First-principles data

MACE-MPA-0 (machine-learned potential) predicts that YMn2B2 in I4/mmm has an elastic tensor component C44 of 98.16 GPa, an isotropic Poisson ratio (VRH) of 0.186, a longitudinal sound velocity vl (polycrystalline) of 5.801 km/s, a transverse sound velocity vt of the polycrystalline aggregate of 3.604 km/s and a Debye temperature from elastic wave velocities of 515.3 K.